Calculated properties

Crystal	Symmetry	Theory	Remark	Formation enthalpy [eV per atom]
BaPdP	#194	PBEsol	-	-0.97
BaZn2P2	P-3m1	BEEF-vdW	-	-0.68
Hg5Zn2Se3Te4	R3m	r²SCAN	-	-0.31
Nb2ReSe4Te2	#156	MS2	doubtful: it includes the strain energy of another functional's geometry	-0.53
HfTiSe4	C2	r²SCAN	doubtful: it includes the strain energy of another functional's geometry	-1.41
Ba2PtCuZn6	#225	SevenNet-l3i5 (machine-learned potential)	-	-0.21
C15 UIr2	-	r²SCAN	doubtful	-0.67
Fe3Ga	#223	PBEsol	-	-0.09
Hf3Ga2	P4/mbm	r²SCAN	-	-0.52
Pb3Ge12Si	#160	PBEsol	-	0.17
HfZrTa6Ge4	#38	r²SCAN	-	-0.48
Zr6CuTe2	#189	HSE06	-	-0.61
MgPb4S4Se	#160	HSE06	-	-0.71
HfPdMnGa	#216	optB88-vdW	doubtful: it includes the strain energy of another functional's geometry	-0.36
Ag2InF5	#63	SevenNet-0+D3(BJ) (machine-learned potential)	-	-1.67
LiBa2CuAs2	#187	HSE06	doubtful: it includes the strain energy of another functional's geometry	-1.02